First-principles data

Calculations on MoF₂Cl₂ (No. 13) (under 4.5 GPa) with r2SCAN meta-GGA yield a net magnetic moment μ of 0.40 Bohr magnetons per atom.